Simulation summary

a-SiO₂-coated a-InGaZnO₄, added N atom (bonded to 1 Si at 1.78 Å, 1 Zn at 2.04 Å and 2 In at 2.07 to 2.13 Å; 1.3 Å into the amorphous InGaZnO4 from the interface) at an O vacancy with 2 N in place of 2 O beside it (charge 0; 1.0 Å into the amorphous InGaZnO4 from the interface) in a stack
functional: PBEsol ΔSCF on HSE06 geometries
remark: atoms' shifts narrowly missed their lab check; one small model of the interface; includes a wider rearrangement of the stack
N 1s photoelectron binding energy Eb (from the a-InGaZnO₄ valence-band top, scale anchored to one experimental line): 395.42 eV

fluorinated monoclinic HfO2(-111), with 18.3 F per nm², N atom (bonded to 2 C and Zr; one of 2 alike) of intact adsorbed Zr(NMe2)4, coverage 0.76 per nm²
functional: HSE06 ΔSCF on r2SCAN+rVV10 geometries
remark: its lab check passed, but had no case like this; the surface is metastable, as it has a lower form; a bond of the surface opens
N 1s BE (vs. E_vac of the adsorbate-free surface, one-point calibration to experiment): 404.48 eV